Calculations on Al$_{2}$In$_{2}$SnO$_{8}$ (space group C2/m) with DFT-r2SCAN yield a mean nearest-neighbour (NN) distance of aluminum for a coordination number of 4 of 1.785 angstrom. Calculations on Al2In2P2AsSb (space group P1) with DFT-HSE06 yield a mean nearest-neighbour (NN) distance of aluminum for a coordination number of 4 of 2.471 angstrom. Calculations on Al3Ga2P3Se3 (space group Pmm2) with DFT-HSE06 yield a mean nearest-neighbour (NN) distance of aluminum for a coordination number of 4 of 2.390 angstrom. With DFT-HSE06, we obtain for AlGaAsSb (space group Cc) a mean nearest-neighbour (NN) distance of aluminum for a coordination number of 4 of 2.566 angstrom and a mean nearest-neighbour (NN) distance of gallium for a coordination number of 4 of 2.563 angstrom. With DFT-r2SCAN, we obtain for CdAl$_{2}$GeSbAs$_{3}$ (space group Cm) a mean nearest-neighbour (NN) distance of aluminum for a coordination number of 4 of 2.522 angstrom. Calculations on Y$_{2}$Ga$_{2}$AlBAs$_{6}$ (space group C2) with DFT-HSE06 yield a mean nearest-neighbour (NN) distance of aluminum for a coordination number of 4 of 2.553 angstrom and a mean nearest-neighbour (NN) distance of boron for a coordination number of 4 of 2.163 angstrom. With DFT-PBEsol, we obtain for In2AlGaS4 (space group C2) a mean nearest-neighbour (NN) distance of aluminum for a coordination number of 4 of 2.273 angstrom and a mean nearest-neighbour (NN) distance of gallium for a coordination number of 4 of 2.295 angstrom. With rVV10, we obtain for AlSiS$_{3}$ (space group C2/m) a mean nearest-neighbour (NN) distance of aluminum for a coordination number of 4 of 2.455 angstrom. Calculations on AlGaSbBi (space group I2$_{1}$2$_{1}$2$_{1}$) with DFT-r2SCAN yield a mean nearest-neighbour (NN) distance of aluminum for a coordination number of 4 of 2.715 angstrom. With r2SCAN+rVV10, we obtain for Cr2AlGaS6 (space group Cm) a mean nearest-neighbour (NN) distance of aluminum for a coordination number of 4 of 2.247 angstrom and a mean nearest-neighbour (NN) distance of gallium for a coordination number of 4 of 2.270 angstrom. Calculations on Al$_{2}$InGa$_{2}$As$_{5}$ (space group Cm) with DFT-r2SCAN yield a mean nearest-neighbour (NN) distance of aluminum for a coordination number of 4 of 2.463 angstrom and a mean nearest-neighbour (NN) distance of indium for a coordination number of 4 of 2.615 angstrom. Calculations on Sr$_{2}$Al$_{7}$GaS$_{14}$ (space group P1) with DFT-HSE06 yield a mean nearest-neighbour (NN) distance of aluminum for a coordination number of 4 of 2.254 angstrom. With DFT-r2SCAN, we obtain for AlGa4Sb2As3 (space group Cm) a mean nearest-neighbour (NN) distance of aluminum for a coordination number of 4 of 2.526 angstrom and a mean nearest-neighbour (NN) distance of gallium for a coordination number of 4 of 2.542 angstrom. Calculations on InAl$_{2}$As$_{2}$Sb (space group Cm) with DFT-r2SCAN yield a mean nearest-neighbour (NN) distance of aluminum for a coordination number of 4 of 2.551 angstrom. Calculations on AlGa$_{3}$P$_{2}$AsSb (space group Pmm2) with DFT-HSE06 yield a mean nearest-neighbour (NN) distance of aluminum for a coordination number of 4 of 2.435 angstrom. With DFT-r2SCAN, we obtain for InAl$_{2}$GaAsSb$_{3}$ (space group Pm) a mean nearest-neighbour (NN) distance of aluminum for a coordination number of 4 of 2.635 angstrom and a mean nearest-neighbour (NN) distance of gallium for a coordination number of 4 of 2.631 angstrom.